Calculated properties

When Hf$_{0.5}$Zr$_{0.5}$O$_{2}$:Gd (Pca2₁, 12.5% cation-site substitution, 3.12% of O sites vacant for charge balance) (in-plane lattice fixed to the polar phase's (111) plane at -2% biaxial strain, most stable orientation of this phase, one Hf$_{14}$Zr$_{14}$Gd$_{4}$O$_{62}$ special quasirandom structure) is calculated with r²SCAN (remark: not checked against measurements), the energy above the polar Pca2_1 film is -0.1 meV per formula unit.

When the tetragonal polymorph of HfO$_{2}$ (P42/nmc) with cerium replacing 12.5% of the host cations (in-plane lattice fixed to the polar phase's (111) plane at 0% biaxial strain, most stable orientation of this phase, one Hf$_{28}$Ce$_{4}$O$_{64}$ special quasirandom structure) is calculated with r2SCAN+rVV10 (remark: this method missed its lab check; the tetragonal cell is distorted, and is tetragonal only on average), the energy above the polar Pca2_1 film is 43.0 meV per formula unit.